| Crystal | Symmetry | Case | Functional | Remark | Result |
|---|---|---|---|---|---|
| tetragonal Y2LaInO | P4/mmm | using the Y2ScInO cell parameters | r²SCAN+D3(BJ)-ATM | - | average DOS within approximately ±0.2 eV of the Fermi level 0.469 states/eV per atom |
| tetragonal CoPdCu2N | P4/mmm | - | r²SCAN+SOC | doubtful | average DOS within approximately ±0.2 eV of the Fermi level 0.654 states/eV per atom |
| orthorhombic MgHg2SSe2 | Immm | - | LAK | - | average DOS within approximately ±0.2 eV of the Fermi level 0.240 states/eV per atom |
| monoclinic CoAl7 | P2/m | using the AgAl7 cell parameters | optB88-vdW | - | average DOS within approximately ±0.2 eV of the Fermi level 0.529 states/eV per atom |
| IrPd2Al4 | Cmmm | - | optB88-vdW | - | average DOS within approximately ±0.2 eV of the Fermi level 0.298 states/eV per atom |
| TiAl | P4/mmm | on the lattice of MnAl | mBEEF | - | average DOS within approximately ±0.2 eV of the Fermi level 0.801 states/eV per atom; average Fermi velocity 3.521 10⁵ m/s |
| tetragonal LaNiAl | P4/nmm | - | LDA | - | average DOS within approximately ±0.2 eV of the Fermi level 0.653 states/eV per atom |
| cubic ScAgZnAl | F-43m | (001) plane strained biaxially by +3%, remaining dimensions unchanged | OFR2 | doubtful: the average over energy may be far from the value at the Fermi level itself, and can even change the other way | average DOS within approximately ±0.2 eV of the Fermi level 0.314 states/eV per atom |